Simulation summary

With a tunnelling model on r2SCAN (VASP, relaxed), we obtain for Ga substituting for Si in plane 2 (site 1, 4 Si neighbors) at the a-Ti0.50Si0.50/Si interface, sample 23 a log10(contact resistivity in ohm-cm²) of -9.14.

With a tunnelling model on HSE06+SOC, we obtain for B for Si in plane 3 (site 1, with 4 Si as neighbours) at a contact of amorphous Ti0.50Si0.50 on Si, sample 26 a log10(contact resistivity in ohm-cm²) of -8.76.